| formula | space group | case | method | remark | result |
|---|---|---|---|---|---|
| scheelite-type hafnium germanate(001) surface | - | 10.6 Å slab | LDA | - | electron affinity χ 4.32 eV |
| tetragonal Si4C(100) surface | I-4m2 | 7.0 Å slab | PET-OMat-S (machine-learned potential) | doubtful: the cells may differ in a second way, such as a distortion that only some of them made, so their differences needn't come from the stated change | surface energy per unit area 1.27 J/m^2 |
| diamond-cubic germanium | - | neutral Ge self-interstitial, periodic cell with 32 atoms | PBEsol | - | maximum atomic displacement in the host lattice 0.151 Å |
| Co2FeSi | Fm-3m | (110) surface, 7.8 Å film | PBEsol | - | surface energy per unit area 2.20 J/m^2 |